Task: estimate the r2SCAN+rVV10 result for I4/mmm In(001) on F-43m InSb(100).
Answer: minimum distance across the interface d_min 2.91 Å and dipole-induced potential shift at the interface -0.897 eV

Task: estimate the r2SCAN+rVV10 result for a film of RuAl (110) [Pm-3m] on CuI (110) [F-43m].
Answer: minimum distance across the interface d_min 2.53 Å and dipole-induced potential shift at the interface 0.694 eV

Task: estimate the r2SCAN+rVV10 result for a film of MnAl (001) [P4/mmm] on ZnS (100) [F-43m], fit 2.
Answer: minimum distance across the interface d_min 2.33 Å

Q: What does r2SCAN+rVV10 give for a film of Co₂MnSn (100) [Fm-3m] on NaBr (100) [Fm-3m]?
A: The minimum distance across the interface d_min is 2.89 Å and the dipole-induced potential shift at the interface is 1.31 eV.

Q: What does r2SCAN+rVV10 give for a film of Au (100) [Fm-3m] on ZnSb₂O₆ (100) [P4₂/mnm]?
A: The minimum distance across the interface d_min is 2.17 Å and the dipole-induced potential shift at the interface is -1.39 eV.

Task: estimate the r2SCAN+rVV10 result for a film of W (100) [Im-3m] on TeO₃ (12-32) [R-3c].
Answer: minimum distance across the interface d_min 1.78 Å and dipole-induced potential shift at the interface -2.33 eV

Q: What does r2SCAN+rVV10 give for Fm-3m ZrC(100) on Fm-3m CaO(100)?
A: The minimum distance across the interface d_min is 2.40 Å and the dipole-induced potential shift at the interface is 2.15 eV.

Q: What does r2SCAN+rVV10 give for a film of PtAl (100) [P2₁3] on AlGaN₂ (110) [Pmc2₁] [wurtzite (10-10)], fit 2?
A: The minimum distance across the interface d_min is 1.90 Å and the dipole-induced potential shift at the interface is 0.0276 eV.

Task: estimate the r2SCAN+rVV10 result for a film of La (0001) [P6₃/mmc] on BAs (110) [F-43m].
Answer: minimum distance across the interface d_min 2.49 Å and dipole-induced potential shift at the interface -1.75 eV

Q: What does r2SCAN+rVV10 give for a film of In (001) [I4/mmm] on YF₃ (010) [Pnma]?
A: The minimum distance across the interface d_min is 2.87 Å and the dipole-induced potential shift at the interface is 0.166 eV.

Task: estimate the r2SCAN+rVV10 result for a film of Mo (110) [Im-3m] on AlGaN₂ (010) [Pmc2₁] [wurtzite (10-10)], fit 3.
Answer: minimum distance across the interface d_min 2.06 Å and dipole-induced potential shift at the interface 0.266 eV

Q: What does r2SCAN+rVV10 give for a film of Ag (111) [Fm-3m] on NiSi₃P₄ (102) [I-42m]?
A: The minimum distance across the interface d_min is 2.44 Å and the dipole-induced potential shift at the interface is -0.762 eV.

Q: What does r2SCAN+rVV10 give for a film of TiC (100) [Fm-3m] on Li₃Sb (110) [Fm-3m], fit 2?
A: The minimum distance across the interface d_min is 2.09 Å and the dipole-induced potential shift at the interface is 1.08 eV.

Task: estimate the r2SCAN+rVV10 result for a film of PdTe₂ (0001) [P-3m1] on MoTe₂ (0001) [P6₃/mmc], fit 2.
Answer: minimum distance across the interface d_min 3.60 Å and dipole-induced potential shift at the interface 0.292 eV

Task: estimate the r2SCAN+rVV10 result for a film of MoO₂ (10-1) [P2₁/c] on MgTe (10-10) [P6₃mc].
Answer: minimum distance across the interface d_min 1.92 Å and dipole-induced potential shift at the interface -0.844 eV

Q: What does r2SCAN+rVV10 give for a film of TbHg (100) [Pm-3m] on SrO (100) [Fm-3m], fit 2?
A: The minimum distance across the interface d_min is 2.08 Å and the dipole-induced potential shift at the interface is 2.71 eV.

Q: What does r2SCAN+rVV10 give for a film of NbN (100) [Fm-3m] on CaO (100) [Fm-3m]?
A: The minimum distance across the interface d_min is 2.28 Å and the dipole-induced potential shift at the interface is 1.53 eV.

Q: What does r2SCAN+rVV10 give for P-3m1 HfTe2(0001) on Fm-3m BaTe(100)?
A: The minimum distance across the interface d_min is 3.81 Å and the dipole-induced potential shift at the interface is 0.424 eV.

Q: What does r2SCAN+rVV10 give for a film of Hf₅Ge₃ (10-10) [P6₃/mcm] on AlP (110) [F-43m]?
A: The minimum distance across the interface d_min is 2.58 Å and the dipole-induced potential shift at the interface is -0.878 eV.

Task: estimate the r2SCAN+rVV10 result for a film of Fe (100) [Im-3m] on MgAl₂O₄ (100) [Fd-3m], fit 2.
Answer: minimum distance across the interface d_min 1.88 Å

Q: What does r2SCAN+rVV10 give for Fm-3m Ca(100) on Fm-3m CaSe(100)?
A: The minimum distance across the interface d_min is 3.01 Å and the dipole-induced potential shift at the interface is 0.464 eV.

Q: What does r2SCAN+rVV10 give for a film of Ni (111) [Fm-3m] on C (111) [Fd-3m]?
A: The minimum distance across the interface d_min is 1.93 Å.

Task: estimate the r2SCAN+rVV10 result for a film of Ag (100) [Fm-3m] on NaBr (100) [Fm-3m].
Answer: minimum distance across the interface d_min 3.29 Å and dipole-induced potential shift at the interface 0.866 eV

Task: estimate the r2SCAN+rVV10 result for a film of Ru₄Si₃ (001) [Pnma] on MgBr₂ (0001) [P-3m1].
Answer: minimum distance across the interface d_min 3.21 Å and dipole-induced potential shift at the interface 0.742 eV

Task: estimate the r2SCAN+rVV10 result for a film of CaF₂ (111) [Fm-3m] on BAs (111)B [F-43m], fit 2.
Answer: minimum distance across the interface d_min 3.14 Å

Task: estimate the r2SCAN+rVV10 result for a film of Co₂MnGe (110) [Fm-3m] on Bi₂S₃ (100) [Pnma].
Answer: minimum distance across the interface d_min 2.21 Å and dipole-induced potential shift at the interface 0.180 eV

Task: estimate the r2SCAN+rVV10 result for a film of C (111) [Fd-3m] on SiC₂N₄ (111) [Pn-3m].
Answer: minimum distance across the interface d_min 1.43 Å

Task: estimate the r2SCAN+rVV10 result for P63/mmc Os(0001) on P-3m1 Mg3Sb2(10-11), fit 2.
Answer: minimum distance across the interface d_min 2.72 Å and dipole-induced potential shift at the interface 2.45 eV

Task: estimate the r2SCAN+rVV10 result for P42/mnm RuO2(110) on I4/mmm SrO2(001).
Answer: minimum distance across the interface d_min 1.99 Å and dipole-induced potential shift at the interface 0.889 eV

Q: What does r2SCAN+rVV10 give for a film of LiBr (100) [Fm-3m] on Cu₃VSe₄ (100) [P-43m]?
A: The minimum distance across the interface d_min is 2.49 Å.

Q: What does r2SCAN+rVV10 give for P63/mcm Ti5Si3(10-10) on Pca21 ZrO2(110)?
A: The minimum distance across the interface d_min is 2.04 Å and the dipole-induced potential shift at the interface is 1.50 eV.

Q: What does r2SCAN+rVV10 give for a film of CdTe (111)B [F-43m] on BaTe₃ (100) [P-42₁m]?
A: The minimum distance across the interface d_min is 2.74 Å.